DFT results

1. MgIr4B4 in P42/nmc: r²SCAN energy of formation -0.3 eV per atom
2. RhPtAg in P4/nmm, tetragonal: r²SCAN energy of formation 0.0 eV per atom
3. Pd₂Pt₉Sb in P4/mmm, tetragonal: r²SCAN energy of formation -0.1 eV per atom
4. K₂TlMoF₆ in P2₁/c, monoclinic: r²SCAN+U energy of formation -2.8 eV per atom
5. K₂CoF₆ in Fm3̄m, cubic: r²SCAN+U energy of formation -2.5 eV per atom
6. C₁₈H₂₀N₆O₁₀ in C2, monoclinic: r²SCAN+rVV10 energy of formation -0.3 eV per atom
7. VRu2P in Cmcm: r²SCAN energy of formation -0.5 eV per atom
8. KCu₂NbSe₄ in Ama2, orthorhombic: r²SCAN+rVV10 energy of formation -0.8 eV per atom